DFT results

Compound	Symmetry	System	Theory	Theoretical band gap [eV]
W₄SSe₇	P3m1, no. 156	-	PBE+D3(BJ)	0.74
potassium lanthanum titanium oxide KLaTi₂O₆	Pmm2, no. 25	ε_[001] = +2.4%, uniaxial	LDA	2.15
MgZnSe2	R3m	-	HSE06@PBE	2.77
Mo₂NbGeSi₅	Cm, no. 8	-	r²SCAN	0.00